DFT results

formula, space group, system, theory, remark, result
Br4 Os1 Y4, "C2/c, #15", "point defect Co_Os, 1 out of 4", HSE, -, energy of substitution 1.4 eV
W3MoS4Te4, Cm, "sheet, 1 layer", rVV10, -, heat of formation -0.4 eV/atom
Nb2TaV2Al, C2/m, -, mBEEF, -, average DOS within approximately ±0.4 eV of the Fermi level 0.957 states/eV per atom; energy relative to the composition-weighted average of Nb₂V₃Al and Nb₂Ta₃Al in their R3̄m forms -5.794 meV per atom
Nb1 Se7 Te1 W3, "P3m1, #156", "point defect Bi_W (site 1 of 3), 1 out of 9", r²SCAN+D3(BJ), -, average DOS within approximately ±0.4 eV of the Fermi level 0.315 states/eV per atom
Cd1 O6 Zn5, "C222, #21", "neutral point defect Va_Zn (site 2 of 3), 24-atom host supercell", LDA, "doubtful: the moment doesn't fit the electron count, so bands are partly filled on this k-mesh", total magnetization of the cell 1.793 μB; max. atomic spin moment m_s 0.359 μB
Ca1 Ge2 La1 Ni4(112̄0) surface, "P6̄m2, #187", t_film = 10.2 Å, r²SCAN, -, average nearest-neighbour interatomic distance 2.472 Å; geometric slab thickness excluding atomic radii 8.926 Å; shortest nearest-neighbor distance 2.345 Å
Fe15 Ni1, "Pm3̄m, #221", "point defect Cr_Fe (site 4 of 4), 1 out of 30", r²SCAN, doubtful, energy of substitution 0.3 eV
Ge5 Si1(100) surface, "C2/m, #12", "H-passivated thin film, t = 11.9 Å", r²SCAN, -, surface energy referenced to the bulk and molecular H₂ 0.304 J m-2